DFT results

At the r2SCAN level, PdRuMoO6 [P1, triclinic] shows an E_form of -1.39 eV atom⁻¹.

At the HSE06 level, Cs2Au2CdBi2 [C2/m] shows a calculated Eg of 1.65 eV.

According to r²SCAN with spin-orbit coupling in second variation, Fe3Pd2Pt [P4/mmm, tetragonal] has an orbital contribution μL to the moment of the most magnetic atom in r²SCAN of 0.054 Bohr magnetons.

According to r²SCAN+U, TaMo2O6 [P-42_1m, tetragonal] has an altermagnetic (AM) stabilisation energy ΔE = min(E_non-AM) − min(EAM) of -59.3 meV per magnetic atom.

At the HSE06 level, Ag2CuPS4 [I-4, tetragonal] shows a calculated smallest direct gap of 2.48 eV.

According to r2SCAN, GaB [P-1, triclinic] has a crystal density of 4.88 g/cm^3, an energy relative to competing phases of 74 meV atom⁻¹, an energy of cohesion of 4.44 eV atom⁻¹ and a N(EF) of 0.16 per eV per atom.

At the DFT (HSE06) level, CuMn(CO3)2 [C2/m] shows a HSE06 generalized Kohn–Sham gap underlying the G₀W₀ calculation of 2.87 eV.

At the r²SCAN+rVV10 level, Mg3O2S [Pmm2, orthorhombic] shows a V/N of 14.1 A^3/atom.

At the r²SCAN+rVV10 level, MgC2 [P4_2/mnm, tetragonal] shows a V/N of 12.6 A^3/atom.

According to r2SCAN, Sc2TiPd4SbTe3 [P-42m, tetragonal] has a crystal density of 7.07 g/cm^3, an energy relative to competing phases of 89 meV atom⁻¹, an energy of cohesion of 4.39 eV atom⁻¹ and a N(EF) of 0.08 per eV per atom.

At the r²SCAN+rVV10 level, Ag2S2O5 [P1, triclinic] shows a crystal density of 4.74 g/cm^3, an energy relative to competing phases of 53 meV atom⁻¹ and an energy of cohesion of 3.91 eV atom⁻¹.

According to r²SCAN+rVV10, Au2MoO4(CO2) [P42/nnm] has a crystal density of 4.47 g/cm^3, an energy relative to competing phases of 254 meV atom⁻¹ and an energy of cohesion of 4.87 eV atom⁻¹.